Simulation summary

a two-atom system of uncharged He and Ir in free space (energies in the center-of-mass system, classical scattering by the repulsive branch of the lowest state identified) was studied in scalar-relativistic PBE0 (remark: not checked against measurements), where its momentum-transfer cross section (at 100 eV) equals 1.67 Å², its momentum-transfer cross section (at 300 eV) equals 0.906 Å², its momentum-transfer cross section (at 1000 eV) equals 0.398 Å² and its momentum-transfer cross section (at 3000 eV) equals 0.160 Å².
Within scalar-relativistic MP2, a two-atom system of uncharged Fe and Bi in free space (energies in the center-of-mass system, classical scattering by the repulsive branch of the lowest state identified) (remark: not checked against measurements; less sure, as one determinant describes the pair poorly) is found to have a momentum-transfer cross section (at 100 eV) of 4.80 Å² and a momentum-transfer cross section (at 300 eV) of 3.06 Å².